Simulation summary

formula; symmetry; method; ΔEf [eV atom⁻¹]
AgC4N3; Ima2; r2SCAN+rVV10; 0.51
tetragonal ZnKAs; No. 129; DFT-r2SCAN; -0.56
hexagonal Ir3Hf5; No. 178; DFT-r2SCAN; -0.87
cubic ordered Mg0.25Hg0.75Se; No. 215; DFT-HSE06; -0.58